Computed values

| Formula | Space group | Case | Functional | Remark | Result | lab value |
|---|---|---|---|---|---|---|
| Mg1 N1 S1 Sc1 | P4/mmm, #123 | - | r2SCAN+D3(BJ)-ATM | doubtful | mean clamped-ion dielectric constant 7.892; n_∞ (orientational average) 2.809 | - |
| BaSr3O3 | R3m | - | DFT-PBEsol | doubtful | mean clamped-ion dielectric constant 15.11; n_∞ (orientational average) 3.886 | - |
| Ba3 O4 Zn1 | Cmmm, #65 | - | r2SCAN+D4 | - | mean clamped-ion dielectric constant 4.268; n_∞ (orientational average) 2.066 | - |
| S2 Sn1 | Pna21, #33 | - | DFT-PBEsol | - | mean clamped-ion dielectric constant 6.105; n_∞ (orientational average) 2.471 | S2 Sn1 (P-3m1): electronic permittivity = 7.6 (in the basal plane, infrared reflectivity), refractive index = 2.85 (in the basal plane) |
| Mg2 S1 Se1 | I-42d, #122 | - | SG4 | - | mean clamped-ion dielectric constant 4.485; n_∞ (orientational average) 2.118; linear birefringence (e-ray index minus o-ray index) 0.002 | - |
| Cs1 O1 | Cmce, #64 | [010] axis strained by +2.25%, remaining dimensions unchanged | GAM | doubtful | mean clamped-ion dielectric constant 3.215; n_∞ (orientational average) 1.793 | - |
| Br1 Cl4 I1 Rb2 Se1 | I4mm, #107 | +0.75% [100]/[001] shear strain | DFT-r2SCAN | - | mean clamped-ion dielectric constant 3.837; n_∞ (orientational average) 1.959 | - |
| Ag2 Ca1 Te2 | P-3m1, #164 | - | DFT-PBEsol | doubtful | mean clamped-ion dielectric constant 10.10; n_∞ (orientational average) 3.178 | - |
| Cd4 Mg1 Te5 | Imm2, #44 | - | DFT-r2SCAN | - | mean clamped-ion dielectric constant 6.861; n_∞ (orientational average) 2.619 | - |
| Sr2AsCl | R-3m | - | DFT-PBEsol | doubtful | mean clamped-ion dielectric constant 5.982; n_∞ (orientational average) 2.446 | - |
| Al3 As1 Cd3 Sb2 Se3 | Cm, #8 | - | DFT-r2SCAN | doubtful | mean clamped-ion dielectric constant 7.981; n_∞ (orientational average) 2.825 | - |
| H4 K1 N2 Na1 | Pm, #6 | - | DFT-r2SCAN | - | mean clamped-ion dielectric constant 2.535; n_∞ (orientational average) 1.592 | - |
| Ba6 Hf1 O8 | Fm-3m, #225 | - | DFT (LDA) | - | mean clamped-ion dielectric constant 3.966; n_∞ (orientational average) 1.992; linear birefringence (e-ray index minus o-ray index) 0.000 | - |
| Ca1 O6 Sc2 Sn1 | R3, #146 | - | HLE16 | - | mean clamped-ion dielectric constant 4.019; n_∞ (orientational average) 2.005; linear birefringence (e-ray index minus o-ray index) -0.070 | - |
| Ba2 O5 Rb1 Ta1 | Immm, #71 | - | HLE16 | - | mean clamped-ion dielectric constant 3.626; n_∞ (orientational average) 1.904 | - |
| CsZnSbBr4Cl2 | C2 | - | r2SCAN+D3(BJ) | - | mean clamped-ion dielectric constant 3.370; n_∞ (orientational average) 1.836 | - |